Computed values

Q: What does PET-OMAD-S (machine-learned potential) give for Ga2TlLa3In3 (P-6)?
A: The elastic constant C44 is 31.50 GPa, the Poisson's ratio (Hill average) is 0.301, the longitudinal speed of sound in a polycrystal is 3.405 km/s, the transverse speed of sound in a polycrystal is 1.815 km/s and the elastic Debye temperature is 204.5 K.

Task: estimate the PBEsol result for HfCrCN (Cm).
Answer: largest spin moment on one atom 2.024 μB